DFT-PBEsol predicts that a (104) slab of Pd2SrAs2 [#139] has a γ_surf of 0.77 J m-2. DFT (r2SCAN) gives W3Fe3N [Fd-3m] a total magnetic moment per atom of 1.07 μB/atom. In the lab, it shows a saturation moment per atom of 0.326 μB (eta-6 carbide type, polycrystal, 5 K, SQUID magnetometry). an optimally tuned hybrid with spin-orbit coupling predicts that 2H delafossite AlAgO2 has a calculated band gap Eg of 3.64 eV. When AlAgO2 (β, cristobalite type) is measured, the band gap is 2.95 eV. r2SCAN0 gives Zn2SrO3 [#36] a calculated band gap Eg of 4.35 eV. Meep, on r2SCAN gives MnSmSi [#129] a contrast of the reticle's dense line/space pattern of 94.9 % and a mask ΔBF between two pitches of 7.8 nm. DFT (r2SCAN) gives the (211) surface of fluorite-type SrCl2 [Fm-3m] a γ_surf of 0.35 J m-2. DFT (r2SCAN) gives Cu2HgSiSeS3 [Cm] a r2SCAN λep at a hole doping of 0.05 h⁺/atom of 0.215, a logarithmic average phonon frequency ω_log at 0.05 holes per atom in r2SCAN of 13.8 meV, a r2SCAN-based critical temperature for superconductivity in anisotropic theory under p-type doping of 0.05 holes per atom of 0.0 K and a superconducting Tc at 0.05 holes/atom (r2SCAN) of 0.0 K. DFT (r2SCAN) gives GaNb5 [#65] a total magnetic moment per atom of 0.00 μB/atom.